Simulation summary

formula  system  theory  remark  result
pristine (0001) facet of α-phase Al2O3  surface Al atom (bonded to 3 O, and to O of the adsorbate; 0.5 Å above the adsorbate-free surface's top heavy atom) beside intact adsorbed CO2, at a coverage of 0.73/nm²  r2SCAN ΔSCF on r2SCAN+rVV10 geometries  its calibration, in a metal, may not carry over  aluminum 2p3/2 ionisation energy referred to the adsorbate-free surface's vacuum level after calibration against a single measured line 79.65 eV
bare NiAl(110)  surface Al atom (bonded to 6 Ni and 4 Al, and to Mo of the adsorbate; 0.1 Å above the adsorbate-free surface's top heavy atom; one of 2 alike) beside reacted Mo(CO)6 (split into C5MoO5 (on Al and Ni) and CO (on Ni)), coverage 1.08 per nm²  RPBE ΔSCF on r2SCAN+rVV10 geometries  its lab check passed, but had no case like this; its calibration, in a metal, may not carry over; other products may be lower  Fermi-referenced Al 2p3/2 XPS binding energy calibrated to a single measured peak 72.55 eV
uncovered (111) face of aluminum  surface Al atom (bonded to 8 Al, and to Si of the adsorbate; level with the adsorbate-free surface's top heavy atom) beside the adsorbed product of the step SiMe3* → SiMe2* + Me* (earlier: SiMe3(NMe2) dissociates at its bond to NMe2), at a coverage of 0.91/nm²  r2SCAN ΔSCF on r2SCAN+rVV10 geometries  its lab check passed, but had no case like this; the product may have lower forms  Fermi-referenced Al 2p3/2 XPS binding energy calibrated to a single measured peak 72.63 eV; Al 2p3/2 core-level shift with respect to the substrate line -0.02 eV; ΔBE_initial(Al 2p3/2) vs. substrate peak 0.04 eV; final-state component of the Al 2p3/2 CLS (referenced to the substrate line) -0.06 eV